DFT results

* a-SiO₂ slab with 4.1 surface OH per nm², reaction Mo(cht)(CO)3 → Mo(cht)(CO)2* + CO (Mo(cht)(CO)3 = tricarbonyl(cycloheptatriene)molybdenum) at a full inhibitor layer of trimethoxy(propyl)silane (bound by Si(nPr)(OMe)3 + H* → SiC5H13O2* + CH4O; 2.8 per nm²), less one molecule per cell,, 1.45 nm² supercell, gas pressure 10 Pa: transition-state theory on ωB97M-V//r²SCAN+rVV10 (remark: not checked against measurements; from a constrained structure, not a true saddle; one patch of a glass that a learned potential made; the slab has a lower form; with estimated vibrations) Arrhenius activation energy for reaction from the adsorbed state (250 °C) 1.24 eV, log k (base 10, k in s⁻¹) for the surface reaction from the adsorbed state at 250 °C 0.8, log10 of the reverse rate constant in s⁻¹ at 250 °C 9.1, log10 of the reaction probability at 250 °C -8.3
* β-Si₃N₄(0001) surface with OH and NH densities of 6.0 and 6.0 nm⁻², respectively, reaction O-H* + SiMe2(NMe2)2 → O-SiMe2(NMe2)* + HNMe2 (SiMe2(NMe2)2 = bis(dimethylamino)dimethylsilane), 1.50 nm² supercell, gas pressure 10 Pa: transition-state theory on rev-vdW-DF2//r²SCAN+rVV10 (remark: this method missed its lab check on sticking probabilities; a lower path may exist; the slab has a lower form) Arrhenius activation energy for reaction from the adsorbed state (250 °C) 0.91 eV, log k (base 10, k in s⁻¹) for the surface reaction from the adsorbed state at 250 °C 2.7, log10 of the reverse rate constant in s⁻¹ at 250 °C -6.3, log10 of the reaction probability at 250 °C -7.4